Computed values

cubic MnCo7 (space group Fm-3m) by PBEsol -> bulk modulus B 193 GPa
tetragonal WNbCu3Al3 (space group P4mm) by PET-OMAD-S (machine-learned potential) -> bulk modulus B 149 GPa
tetragonal In2CS (space group I-42d) by PBEsol -> bulk modulus B 86 GPa
cubic Ba2GaVO6 (space group Fm-3m) by PBEsol -> bulk modulus B 169 GPa